Calculations on MoOCl4* → MoOCl3* + Cl* on Mo(110) already carrying 23.2 × 10¹⁴ B adatoms/cm² (1.12 nm² cell) with rev-vdW-DF2 yield a Mo-Cl distance in the transition state (breaking bond) of 3.06 Å, a magnitude of the transition state's imaginary frequency (rigid slab) of 49 cm-1, a net Bader charge on the adsorbate in the transition state of -1.15 e and a zero-point correction to the forward barrier of -0.01 eV.